Calculated properties

Crystal	Symmetry	Theory	Clamped-ion permittivity ε_∞ computed with the r2SCAN functional
Mg24Zn7RuO32	Pm-3m	DFT-r2SCAN	3.57